r2SCAN+rVV10 run on a single W adatom on Cu(100) with a quarter monolayer of Cl (remark: the adatom is metastable, as it's lower once it enters or rearranges the surface; functionals disagree on its spin; the added element's arrangement is assumed) finished: d(ad–Cl), shortest, most stable site = 2.40 Å, adatom z coordinate at its ground-state site, with the clean surface's topmost atom at z = 0 = 0.32 Å, net Bader charge at the lowest-energy adsorption site = 1.36 e, adatom spin moment magnitude (Hirshfeld) at the preferred adsorption site = 1.82 μ_B